Computed values

Crystal; Space group; Case; Method; Result; measured
AgCuZnSiSe4; I-4; -; PET-OMat-S (machine-learned potential); atomic volume 23.4 A^3/atom; -
alpha-BeO; -; ε_biax = +1% in the (10-10) plane; r²SCAN; "unit-cell parameter c 4.420 Å; density 2.973 g/cm³; mean nearest-neighbor separation 1.646 Å; shortest bond length from Be to its first coordination sphere 1.646 Å; longest Be bond length in the first coordination shell 1.668 Å; perpendicular strain ε⊥ along the (10-10) normal -0.444 %"; "unstrained BeO (P63mc): density 3000 kg/m³ (300 K); unstrained BeO (alpha, P63mc): a = 2.698, c = 4.377 Å (298 K)"
I4MgV; R-3m, No. 166; +3.6% uniaxial strain parallel to [11-20]; optB88-vdW+U; max. atomic spin moment ms 2.737 μB; -
Mn2TaTi4V3; Amm2, No. 38; [100] axis strained by +3%, remaining dimensions unchanged; HSE03+SOC; near-Fermi-level density of states (DOS, window half-width ≈ 0.2 eV) 0.891 states/eV per atom; -
Al2Hf3In3; P-62m, No. 189; -; r2SCAN+SOC; formation enthalpy -0.27 eV per atom; -
La2Y2O4TeSe; Amm2; -; r²SCAN; average nearest-neighbor distance around Se (CN = 22) 3.734 Å; -
GaHfMgZn; Pmmm, No. 47; -; r²SCAN; "near-Fermi-level density of states (DOS, window half-width ≈ 0.2 eV) 0.313 states/eV per atom; ⟨vF⟩ 6.637 10⁵ m/s"; -
Co2Ti3Zn; P4/mmm, No. 123; -; PET-OMat-S (machine-learned potential); softest optical mode frequency at q = 0 (negative if unstable) 85.38 cm-1; -